DFT results

With r2SCAN, we obtain for YCuSi (space group P6_3/mmc) a phonon energy at 50% accumulation of the 77 K electrical resistivity of 17 meV.